First-principles data

* CSi (P63mc, hexagonal), Cl dopant on the C sublattice at the Si core of the 30° Shockley partial on the basal plane, 4H polytype, Burgers vector 1/3⟨1-100⟩, line along ⟨11-20⟩, glide plane (0001), core structure: glide set, with its core atoms paired along the line, one defect per 12.3 Å of line: r2SCAN meta-GGA (remark: not checked against measurements) charge transition level ε(+3/+2) at the dislocation core, relative to the bulk VBM 1.32 eV, charge transition level ε(+2/+1) at the dislocation core, relative to the bulk VBM 1.41 eV, charge transition level ε(+1/0) at the dislocation core, relative to the bulk VBM 2.08 eV, charge transition level ε(+3/+2) in the bulk, relative to the VBM 1.36 eV, charge transition level ε(+2/+1) in the bulk, relative to the VBM 1.81 eV, charge transition level ε(+1/0) in the bulk, relative to the VBM 2.05 eV
* GaP (F-43m), Ni on Ga's site at the P core of the 30° Shockley partial, Burgers vector 1/6⟨112⟩, line along ⟨110⟩, glide plane (111), core structure: glide set, with its core atoms paired along the line, one defect per 15.4 Å of line: HSE06 on r²SCAN geometries (remark: not checked against measurements; one charge is missing in this method) charge transition level ε(0/-1) in the bulk, relative to the VBM 0.38 eV, charge transition level ε(-1/-2) in the bulk, relative to the VBM 1.64 eV
* BAs (F-43m), Fe on B's site at the B core of the 30° Shockley partial, Burgers vector 1/6⟨112⟩, line along ⟨110⟩, glide plane (111), core structure: glide set, with its core atoms paired along the line, one defect per 13.5 Å of line: r2SCAN meta-GGA (remark: not checked against measurements; an electronic state is unsure) charge transition level ε(+1/0) at the dislocation core, relative to the bulk VBM 0.16 eV, charge transition level ε(+1/0) in the bulk, relative to the VBM 0.34 eV, charge transition level ε(0/-1) in the bulk, relative to the VBM 0.47 eV, charge transition level ε(-1/-2) in the bulk, relative to the VBM 1.37 eV
* AsGa (F-43m, cubic), Cu substituting for Ga at the Ga-core Lomer edge dislocation, Burgers vector 1/2⟨110⟩, line along ⟨110⟩, glide plane (001), core structure: 5/7 ring, one defect per 16.0 Å of line: r2SCAN meta-GGA (remark: not checked against measurements; the crystal between the cell's cores is strongly sheared) charge transition level ε(+1/0) in the bulk, relative to the VBM 0.01 eV, charge transition level ε(0/-1) in the bulk, relative to the VBM 0.12 eV, charge transition level ε(-1/-2) in the bulk, relative to the VBM 0.40 eV